{"formula": "Nb4N3", "sg": "I4/mmm", "case": "V_N–H complex, the lowest of the inequivalent N sites, H next to 6 Nb", "xc": "DFT (r2SCAN)", "shortest H-Nb interatomic distance [angstrom]": 2.11, "off-center displacement of H from the vacancy at the nearest ideal N site [angstrom]": 0.00}